At the r2SCAN level, B2 rhodium aluminide (at 10 gigapascals) shows a density of states within about 0.2 eV of the Fermi level of 0.229 states/eV per atom and a mean Fermi velocity of 6.388 10⁵ m/s.
At the LDA (VWN) level, V₄C (Pm3̄m, No. 221) shows a density of states within about 0.2 eV of the Fermi level of 1.281 states/eV per atom.
According to PBE, Mn₂AlAs₃ (P6̄m2, No. 187) has a density of states within about 0.2 eV of the Fermi level of 0.656 states/eV per atom, a spin polarisation near the Fermi level of -18.09 % and a largest spin moment on one atom of 2.883 μB.
At the r2SCAN level, GaBSb2 (P3m1) shows a density of states within about 0.2 eV of the Fermi level of 0.057 states/eV per atom.
At the PBEsol level, Li₂AuSb (F4̄3m, No. 216) shows a density of states within about 0.2 eV of the Fermi level of 0.079 states/eV per atom.
At the r2SCAN+rVV10 level, TaHfS₃Te (P3m1, No. 156) (at 0.5 gigapascals) shows a density of states within about 0.2 eV of the Fermi level of 0.493 states/eV per atom.
According to r2SCAN, Fe₃Zn (Fm3̄m, No. 225) (at 5 gigapascals) has a density of states within about 0.2 eV of the Fermi level of 0.582 states/eV per atom, a mean Fermi velocity of 3.815 10⁵ m/s, a spin polarisation near the Fermi level of -48.18 % and a largest spin moment on one atom of 2.743 μB.
According to PBE, AuHg (P6₃/mmc, No. 194) has a density of states within about 0.2 eV of the Fermi level of 0.240 states/eV per atom, a mean Fermi velocity of 11.50 10⁵ m/s, a shear modulus (Hill average) of 10.39 GPa, a Young's modulus (Hill average) of 29.52 GPa, an elastic constant C11 of 63.43 GPa and an elastic constant C12 of 59.05 GPa.
According to LDA, RuCoAl₂ (P4/mmm, No. 123) ((001)-plane biaxial strain: -0.8%) has a density of states within about 0.2 eV of the Fermi level of 0.578 states/eV per atom and a mean Fermi velocity of 3.867 10⁵ m/s.
At the PBEsol level, ScAu₂ (I4/mmm, No. 139) shows a density of states within about 0.2 eV of the Fermi level of 0.352 states/eV per atom, a mean Fermi velocity of 5.759 10⁵ m/s, a Drude plasma energy (mean over directions) of 4.581 eV, a Drude plasma energy (in the basal plane) of 4.778 eV, a Drude plasma energy (along c) of 4.158 eV and a resistivity times mean free path, ρλ (mean over directions) of 15.83 10⁻¹⁶ Ω m².
According to PBEsol, Mn₃Ir (P6₃/mmc, No. 194) has a density of states within about 0.2 eV of the Fermi level of 1.069 states/eV per atom.
At the r2SCAN level, TiWRu₂ (Pmma, No. 51) (with the lattice vectors of TiTaRu₂) shows a density of states within about 0.2 eV of the Fermi level of 0.598 states/eV per atom.
According to PBEsol, PtSi (platinum monosilicide) (P6₃mc, No. 186) has a density of states within about 0.2 eV of the Fermi level of 0.318 states/eV per atom, a shear modulus (Hill average) of 5.64 GPa, a Young's modulus (Hill average) of 16.63 GPa and an energy relative to the Pnma structure of 377.1 meV/atom.
According to LDA, RuFe2Ni (P4/mmm) (at 20 GPa) has a density of states within about 0.2 eV of the Fermi level of 1.214 states/eV per atom, a spin polarisation near the Fermi level of 9.53 % and a largest spin moment on one atom of 1.868 μB.
At the PBE level, Na₂ReMoO₆ (R3̄, No. 148) (under +1.2% shear between [11̄00] and [0001]) shows a density of states within about 0.2 eV of the Fermi level of 0.275 states/eV per atom, an energy relative to the unstrained cell of 0.487 meV/atom and a shear stress of 1.275 GPa.
According to LDA, ScCN (C2/m) (on the lattice of ThCN) has a density of states within about 0.2 eV of the Fermi level of 0.884 states/eV per atom.